orthorhombic MoN (molybdenum mononitride) (space group Pnma), B interstitial migration, at rest B takes a site of N and pushes that atom out, at the highest saddle for diffusion within the (100) plane, B next to 1 N, host N displaced off the lattice sites / r2SCAN (remark: rough, from a coarse k-mesh) / defect relaxation volume: 10.5 Å³
HBr/Y2O3(111) (bixbyite phase, coverage 9.3 nm⁻², clean starting surface), removal of one surface atom as H2O(g), 1.94 nm² cell / rev-vdW-DF2//r2SCAN+rVV10 (remark: not checked against measurements; a rebuilt layer, which a real surface needn't reach; an upper bound) / lowest removal energy found among the sites, with any ligands supplied by the surface: 0.64 eV
reaction of SnH(CH3)3 with H2 to form SnH2(CH3)2 and CH4 in the gas phase / r2SCAN-D4//ωB97X-D3(BJ) (remark: the same calculation in ωB97M-V missed its lab check on activation energies) / activation enthalpy at 298 K relative to the separated reactants on the singlet surface: 251.0 kJ mol⁻¹
amorphous In-Ga-O with In:Ga = 1:2, O atom (neighbours Ga at 1.85 Å (which has 4 O), Ga at 1.87 Å (4 O), In at 2.28 Å (6 O); 2.34 Å from the defect) at an O vacancy holding one H (charge +1; as H on metal; the missing O was bonded to 1 In and 2 Ga; nearest metals Ga at 1.9 Å, In at 2.3 Å, Ga at 2.5 Å, Ga at 2.8 Å and Ga at 3.5 Å) / HSE06 ΔSCF on r2SCAN geometries (remark: not checked against measurements; a learned potential made the glass; without the cell's charged background, about 0.2 eV higher per unit of positive charge) / O 1s chemical shift in binding energy, referenced to the average of all O sites in the defect-free film: 0.05 eV
Si–N bond cleavage in the silicon nitride cluster model Si(NH2)2(OH)-NHSiH3 by HF with acetic acid in aqueous solution, 3 further explicit waters, etchant at 1 mol/L, its parts already together, associative path / ωB97M-V/SMD//B3LYP-D4 (remark: this method missed its lab check) / ΔE_el(TS4, H transfer) vs. separated reactants: -142.2 kJ mol⁻¹ / electronic energy of INT4 (adduct) relative to the separated reactants: -149.6 kJ mol⁻¹ / electronic energy of the fifth transition state relative to the separated reactants (2 H transfers): -119.3 kJ/mol / electronic energy of the fifth intermediate (adduct) relative to the separated reactants: -180.3 kJ mol⁻¹ / ΔE_TS6 vs. isolated reactants, Si-N scission: -159.1 kJ mol⁻¹
the third intermediate in the aqueous cleavage of the Si-Si bond of SiF3-Si(SiH3)2GeH3 (a cluster model of SiGe) by OH⁻, 3 further explicit waters, etchant at 1 mol/L, associative path; at this point: with the bond broken and a new group on the center / ωB97M-V/SMD//B3LYP-D4 / IAO charge on the central Si atom: 2.03 e / leaving Si atom charge (IAO): -0.45 e
wurtzite cadmium monosulfide, Pd on the Cd site (PdCd) / r2SCAN+rVV10 with HSE06 band edges / highest stable charge q: 1 e / lowest stable charge state q: -1 e
Hf (space group P63/mmc), Na on Hf's site / RPBE on r2SCAN geometries (remark: not checked against measurements) / E_sol(Na) vs. bulk Na: 1.85 eV